First-principles data

Hg3S2Se [R3m, #160] / HSE06 / enthalpy of formation: -0.26 eV atom⁻¹
BaIn2Te3Se [C2] / r2SCAN+SOC / enthalpy of formation: -1.02 eV atom⁻¹